crystal & symmetry & case & theory & remark & result \\
\hline
Ag₂PbTe₃ & Imm2 & - & r²SCAN+SOC & - & formation energy -0.1 eV/atom \\
Ge₉Si & I4̄ & - & r2SCAN & - & hole effective mass mh* harmonically averaged over directions 0.077 m0 \\
Cu₄MgTi & F4̄3m & on the lattice of MgHfCu4 & PBEsol & - & min. optical phonon freq. at Γ (imag. as negative) 96.45 cm⁻¹ \\
S₄SnW & P6̄m2 & - & HSE06+D3(BJ) & - & theoretical lowest direct band-gap energy E_dir 1.679 eV; hole effective mass mh* harmonically averaged over directions 0.782 m0; C11 222.9 GPa; C12 66.70 GPa; C13 9.50 GPa; C33 64.04 GPa \\
MgS₃Se₂Zn₄ & R3m & - & vdW-DF2 & - & formation energy -1.0 eV/atom \\
Au₄CuSi & P4/mmm & - & PET-OMat-S (machine-learned potential) & - & min. optical phonon freq. at Γ (imag. as negative) 50.37 cm⁻¹ \\
Al₅CuY₃ & P6̄2m & - & PET-MAD-S 1.6 (machine-learned potential) & - & isotropic shear modulus μ (Hill approximation) 50.92 GPa; Hill Young's modulus EH 123.6 GPa; C11 126.7 GPa; C12 41.88 GPa; C13 47.92 GPa; C33 117.3 GPa \\
Li₂NaS₇Se₂ & Imm2 & - & PBEsol & doubtful: the cell and its end members may not have kept one structure & mixing energy relative to NaLi₂Se₉ and NaLi₂S₉ in the Imm2 structure 8.378 meV/atom \\